compound  space group  system  method  remark  result
Hf4C2AsS  P-6m2  (11-20) surface, 5.0 Å film  optB88-vdW  -  DOS near E$_F$ (about ±0.2 eV) 0.574 states/eV per atom
La$_5$SSe$_4$(100) surface  I4/mmm, #139  film thickness 8.5 Å  r2SCAN+SOC  doubtful  DOS near E$_F$ (about ±0.2 eV) 0.690 states/eV per atom
NiAs-type IrSn  -  -  DFT (PBEsol)  -  DOS near E$_F$ (about ±0.2 eV) 0.393 states/eV per atom; average Fermi velocity 7.969 10⁵ m/s
Co$_5$Ga$_4$Mn  P4/mmm, #123  -  hybrid DFT (HSE06)  -  DOS near E$_F$ (about ±0.2 eV) 0.361 states/eV per atom; spin polarization around the Fermi energy -18.89 %; largest local magnetic moment (spin contribution) 3.533 Bohr magnetons
Cu$_2$NbZr$_3$  P4/mmm, #123  -  r2SCAN+D3(BJ)-ATM  -  DOS near E$_F$ (about ±0.2 eV) 1.170 states/eV per atom
Sc3CuAl2  -  (101) film, about 12 Å thick ({310} on the underlying cubic axes), with Mg for the outermost Al  DFT (PBEsol)  -  DOS near E$_F$ (about ±0.2 eV) 0.867 states/eV per atom
CuPt$_2$  -  film with its surfaces parallel to the (0001) planes, ~13 Å thick  DFT (PBEsol)  -  DOS near E$_F$ (about ±0.2 eV) 1.036 states/eV per atom
C$_2$SeSnV$_4$(11$\bar{2}$0) surface  P$\bar{6}$m2, #187  film thickness 4.6 Å  DFT (r2SCAN)  -  DOS near E$_F$ (about ±0.2 eV) 0.586 states/eV per atom
La2Fe2Al2C  C2/m  (010) surface, 8.4 Å film  BEEF-vdW  -  DOS near E$_F$ (about ±0.2 eV) 0.978 states/eV per atom
YCo2Zn  R3m  -  DFT (PBEsol)  -  DOS near E$_F$ (about ±0.2 eV) 1.007 states/eV per atom; average Fermi velocity 2.310 10⁵ m/s; spin polarization around the Fermi energy -37.08 %; G$_H$ 46.86 GPa; aggregate Young's modulus Y (VRH) 121.8 GPa; elastic stiffness coefficient c$_{11}$ 203.2 GPa
Al$_4$IrNi$_2$Rh  -  film with its surfaces parallel to the (11$\bar{2}$0) planes, approximately 8 Å thick, {110} in cubic notation  hybrid DFT (HSE06)  -  DOS near E$_F$ (about ±0.2 eV) 0.262 states/eV per atom
Hf2WSi2  P4/mbm  -  DFT (PBEsol)  -  DOS near E$_F$ (about ±0.2 eV) 0.288 states/eV per atom; G$_H$ 127.9 GPa; aggregate Young's modulus Y (VRH) 314.0 GPa; elastic stiffness coefficient c$_{11}$ 369.9 GPa; elastic stiffness coefficient c$_{12}$ 125.3 GPa; elastic stiffness coefficient c$_{13}$ 120.2 GPa
SrAu2AgZn2  P-3m1  (10-10) surface, 7.7 Å film  MS-B86bl  -  DOS near E$_F$ (about ±0.2 eV) 0.364 states/eV per atom
RhCu2In  I-4m2  (100) surface, 3.9 Å film  r2SCAN+SOC  -  DOS near E$_F$ (about ±0.2 eV) 0.526 states/eV per atom
BiCaPd(100) surface  Pnma, #62  film thickness 11.1 Å  DFT (PBEsol)  doubtful: the cells may differ in a second way, such as a distortion that only some of them made, so their differences needn't come from the stated change  DOS near E$_F$ (about ±0.2 eV) 0.489 states/eV per atom
Al$_5$Cu$_2$Ni$_2$Ru(110) surface  P4/mmm, #123  film thickness 6.3 Å  DFT (PBEsol)  -  DOS near E$_F$ (about ±0.2 eV) 0.508 states/eV per atom
Pd$_2$Pt$_3$Zn$_4$(11$\bar{2}$0) surface  P$\bar{3}$m1, #164  film thickness 4.3 Å  DFT (r2SCAN)  -  DOS near E$_F$ (about ±0.2 eV) 0.386 states/eV per atom
SbSc$_5$Se$_5$  -  film with its surfaces parallel to the (100) planes, ~12 Å thick, indexed on the ordered crystal's axes  DFT (PBEsol)  -  DOS near E$_F$ (about ±0.2 eV) 0.503 states/eV per atom
ReOF2  C2/m  sheet, 1 layer  hybrid DFT (HSE06)  doubtful: the k-mesh, or the interpolation on it, may be too coarse  DOS near E$_F$ (about ±0.2 eV) 0.152 states/eV per atom
Hf2N  Pnnm  (001) surface, 9.6 Å film  HISS+SOC  -  DOS near E$_F$ (about ±0.2 eV) 0.411 states/eV per atom
NiSi  -  (001) film, about 11 Å thick  optB88-vdW  -  DOS near E$_F$ (about ±0.2 eV) 0.390 states/eV per atom
GaO$_2$V  -  film with its surfaces parallel to the (11$\bar{2}$0) planes, roughly 8 angstroms thick, using the ordered phase's crystallographic axes, outermost gallium atoms replaced by aluminum  DFT (PBEsol)  -  DOS near E$_F$ (about ±0.2 eV) 0.268 states/eV per atom
Rh4NiZn  -  (100) film, about 13 Å thick (on the ordered crystal's own axes), with Co for the outermost Ni  HSE12s  -  DOS near E$_F$ (about ±0.2 eV) 0.461 states/eV per atom; spin polarization around the Fermi energy -45.92 %; largest local magnetic moment (spin contribution) 2.616 Bohr magnetons
AsBaSbZn$_2$(100) surface  P4/nmm, #129  film thickness 4.8 Å  r2SCAN+SOC  -  DOS near E$_F$ (about ±0.2 eV) 0.321 states/eV per atom
Au$_2$SnSrZn(100) surface  I$\bar{4}$m2, #119  film thickness 8.8 Å  hybrid DFT (HSE06)  -  DOS near E$_F$ (about ±0.2 eV) 0.345 states/eV per atom
CePt(110) surface  Cmcm, #63  film thickness 7.2 Å  DFT (PBEsol)  -  DOS near E$_F$ (about ±0.2 eV) 4.043 states/eV per atom; spin polarization around the Fermi energy 64.51 %; largest local magnetic moment (spin contribution) 0.937 Bohr magnetons
Ag$_4$Cu(110) surface  P4/mmm, #123  film thickness 6.1 Å  DFT (PBEsol)  -  DOS near E$_F$ (about ±0.2 eV) 0.299 states/eV per atom
Au$_2$Pd$_5$V  I4/mmm, #139  -  r2SCAN-L  -  DOS near E$_F$ (about ±0.2 eV) 0.724 states/eV per atom
OTi$_3$Zn$_2$(001) surface  P4$_1$32, #213  film thickness 8.4 Å  WC  -  DOS near E$_F$ (about ±0.2 eV) 0.883 states/eV per atom
Ag$_8$In(001) surface  I4/mmm, #139  film thickness 8.3 Å  DFT (r2SCAN)  -  DOS near E$_F$ (about ±0.2 eV) 0.356 states/eV per atom
Mo$_4$Nb(100) surface  I4/m, #87  film thickness 3.5 Å  SCAN+rVV10  -  DOS near E$_F$ (about ±0.2 eV) 0.981 states/eV per atom
CuRh$_3$Zn$_2$  -  film with its surfaces parallel to the (010) planes, approximately 13 Å thick, {110} in cubic notation, with gold replacing the outermost copper  DFT (PBEsol)  -  DOS near E$_F$ (about ±0.2 eV) 1.232 states/eV per atom